Calculated properties

Within r2SCAN+rVV10, clean CoSi₂(111) (Si-Co-Si trilayer at the surface) after uptake of 16.4 O/nm² (1.10 nm² cell) (remark: a rebuilt layer, which a real surface needn't reach; the slab may be too thin) is found to have a total number of ruptured back bonds in the cell of 34.
S-covered Mo(211) at a coverage of 6.2 S atoms/nm², starting from the clean surface (0.97 nm² cell) was studied in r2SCAN+rVV10 (remark: r2SCAN+rVV10's magnetism here may be an artefact), where its total number of ruptured back bonds in the cell equals 0.
Within r2SCAN+rVV10, initially bare α-Al2O3(1-102), after replacing 4.1 O per nm² by S (1.22 nm² cell) is found to have a total number of ruptured back bonds in the cell of 0.
initially bare monoclinic WO3(001), after replacing 1.8 O per nm² by 2 F each (1.08 nm² cell) was studied in r2SCAN+rVV10, where its total number of ruptured back bonds in the cell equals 0.
O-covered Au(111) at a coverage of 1.1 O atoms/nm², starting from the clean surface (0.87 nm² cell) was studied in r2SCAN+rVV10, where its total number of ruptured back bonds in the cell equals 0.
Within r2SCAN+rVV10, hydroxylated monoclinic ZrO₂ (001) surface with 7.5 bridging OH/nm², after uptake of 0.9 HCl/nm² (1.07 nm² cell) is found to have a total number of ruptured back bonds in the cell of 0.
Within r2SCAN+rVV10, AlN (10-10) slab with every top Al bonded to one F and every top N to one H, after 3.2 N/nm² were exchanged, each N for 3 F (0.93 nm² cell) (remark: a rebuilt layer, which a real surface needn't reach) is found to have a total number of ruptured back bonds in the cell of 2.
Within r2SCAN+rVV10, a slab of W(110) with preadsorbed O (0.50 ML, 2×1 pattern, threefold hollow positions) and 21.2 F atoms subsequently adsorbed per nm² (1.13 nm² cell) (remark: a rebuilt layer, which a real surface needn't reach) is found to have a total number of ruptured back bonds in the cell of 19.
Within r2SCAN+rVV10, pristine rutile GeO₂(110) after adsorption of 5.6 HF/nm² (1.07 nm² cell) (remark: sensitive to the slab's thickness) is found to have a total number of ruptured back bonds in the cell of 0.
Within r2SCAN+rVV10, clean 4H-SiC(11-20) after uptake of 3.7 HF/nm² (1.07 nm² cell) is found to have a total number of ruptured back bonds in the cell of 0.
Within r2SCAN+rVV10, Si(111):H (one H atop each top-layer Si atom) at an added H coverage of 3.5 per nm² (1.15 nm² cell) (remark: a rebuilt layer, which a real surface needn't reach) is found to have a total number of ruptured back bonds in the cell of 3.
initially bare amorphous InGaZnO4, after adsorbing 12.0 HBr per nm² (1.16 nm² cell) was studied in r2SCAN+rVV10 (remark: a rebuilt layer, which a real surface needn't reach; one patch of a glass that a learned potential made), where its total number of ruptured back bonds in the cell equals 18.
Within r2SCAN+rVV10, H-covered Nb(110) at a coverage of 6.5 H atoms/nm², starting from the clean surface (0.92 nm² cell) is found to have a total number of ruptured back bonds in the cell of 0.
Within r2SCAN+rVV10, initially bare TaN(100) in its cubic phase, after O-for-N substitution of 7.8 N per nm² at 2 O per N (0.77 nm² cell) (remark: a rebuilt layer, which a real surface needn't reach; r2SCAN+rVV10's magnetism here may be an artefact; the slab may be too thin; the starting surface has a lower form) is found to have a total number of ruptured back bonds in the cell of 8.
initially bare ZrN(100), after adsorbing 9.5 H per nm² (0.84 nm² cell) was studied in r2SCAN+rVV10, where its total number of ruptured back bonds in the cell equals 0.
Within r2SCAN+rVV10, GaAs (110) surface, bare before adsorption, with 17.7 × 10¹⁴ Cl atoms/cm² adsorbed (1.35 nm² cell) (remark: a rebuilt layer, which a real surface needn't reach) is found to have a total number of ruptured back bonds in the cell of 21.